{"formula": "Ga3AlSb4", "sg": "No. 115", "case": "point defect Ga_{i}^0, 32-atom simulation cell, with respect to the elemental phases", "xc": "r2SCAN+D4", "defect formation energy [eV]": 2.16}
{"formula": "Ti2IrO5", "sg": "C2/m", "case": "(100) surface, 9.6 Å film", "xc": "vdW-DF2", "density of states within about 0.2 eV of the Fermi level [states/eV per atom]": 0.286, "spin polarisation near the Fermi level [%]": 5.80, "largest spin moment on one atom [μB]": 0.085}
{"formula": "Mg2Cd3Te5", "sg": "No. 8", "case": "point defect Mn_{Cd} (site 1 of 3), 1/9 substitution", "xc": "WC", "net spin moment of the cell [μB]": 4.998, "largest spin moment on one atom [μB]": 4.195}
{"formula": "Zr3MnAl3Si2", "sg": "No. 189", "case": "(10-10) surface plane, 11.4-Å-thick slab", "xc": "DFT-HSE06", "remark": "doubtful: it includes the strain energy of another functional's geometry", "surface energy [J/m²]": 1.72}
{"formula": "CdI2-type ZrTe2", "case": "point defect Sn_{Zr}, 1/9 substitution", "xc": "LDA (VWN)", "density of states within about 0.4 eV of the Fermi level [states/eV per atom]": 0.378}
{"formula": "Ir3Zn7", "sg": "C2/m", "xc": "DFT-HSE06", "theoretical band gap [eV]": 0.00}
{"formula": "Mg5Zn4", "sg": "No. 139", "case": "(100) surface plane, 4.4-Å-thick slab", "xc": "DFT (LDA)", "work function [eV]": 3.70}
{"formula": "AgCuGa2Se4", "sg": "I-4", "xc": "SevenNet-0 (machine-learned potential)", "shear modulus (Hill average) [GPa]": 16.48, "Young's modulus (Hill average) [GPa]": 44.74, "elastic constant C11 [GPa]": 66.94, "elastic constant C12 [GPa]": 45.34, "elastic constant C13 [GPa]": 45.38, "elastic constant C33 [GPa]": 64.74}
{"formula": "BaCaCuO3", "sg": "No. 2", "case": "point defect Rb_{Ba}, 1/6 substitution", "xc": "DFT-r2SCAN", "density of states within about 0.4 eV of the Fermi level [states/eV per atom]": 0.104}
{"formula": "Ba2SrPd4Bi3", "sg": "C222", "case": "Sn substituting for Bi (5-fold site), 1 in 9", "xc": "rev-vdW-DF2", "remark": "doubtful: it includes the strain energy of another functional's geometry", "substitution energy [eV]": -0.28}
{"formula": "CaLa2ZrO6", "sg": "No. 148", "case": "(10-10) surface plane, 5.2-Å-thick slab", "xc": "HISS+SOC", "theoretical band gap [eV]": 4.64}
{"formula": "CaAgZnSi2", "sg": "No. 119", "case": "point defect Va_{Ag}^0, supercell size: 25 atoms", "xc": "DFT-HSE06", "density of states within about 0.4 eV of the Fermi level [states/eV per atom]": 0.197}
{"formula": "LaZnAl", "sg": "No. 12", "case": "point defect Va_{Al}^0, supercell size: 24 atoms", "xc": "DFT-PBEsol", "density of states within about 0.4 eV of the Fermi level [states/eV per atom]": 0.679}
{"formula": "Sr2MgAu4Si3", "sg": "No. 115", "case": "point defect Ni_{Si} (4-fold site), 1/12 substitution", "xc": "DFT-r2SCAN", "remark": "doubtful", "substitution energy [eV]": 1.27}
{"formula": "Be2Zn2TeSe3", "sg": "Pm", "xc": "DFT-PBEsol", "mean distance from Te to its 4 nearest neighbours [Å]": 2.480, "mean distance from Se to its 4 nearest neighbours [Å]": 2.358}
{"formula": "Ti2FeAl3", "sg": "No. 194", "case": "point defect Va_{Al}^0, 36-atom simulation cell, with respect to the elemental phases", "xc": "MACE-MPA-0 (machine-learned potential)", "defect formation energy [eV]": 2.10}